DFT results

According to r2SCAN meta-GGA, Rh-substituting Co at the [001] symmetric tilt Σ5 (310) grain boundary in CsCl-type RhAl (area per solute atom of 0.84 nm²) (remark: not checked against measurements) has a minimum segregation energy over all sites, relative to a substitutional site in bulk RhAl (negative if bound) of -0.14 eV.